Simulation summary

At the GGA-PBE level, the (001) face of rock-salt LiCl (film thickness 7.7 Å) shows a specific surface energy of 0.12 J m-2.